Calculated properties

PET-OMat-S (machine-learned potential) gives beryllium silver titanium selenide (BeAg2TiSe4) (space group I-4) an elastic modulus C44 of 15.30 GPa, a polycrystalline Poisson's ratio ν (Hill average) of 0.384, a polycrystalline longitudinal sound velocity of 3.779 km s⁻¹, an isotropic aggregate VS of 1.639 km s⁻¹ and an elastic-constant Debye temperature TD of 191.7 K.
GGA-PBEsol predicts that AsCdInS (space group R3m) has an elastic modulus C44 of 18.81 GPa, a polycrystalline Poisson's ratio ν (Hill average) of 0.332, a polycrystalline longitudinal sound velocity of 4.090 km s⁻¹, an isotropic aggregate VS of 2.053 km s⁻¹ and an elastic-constant Debye temperature TD of 229.9 K.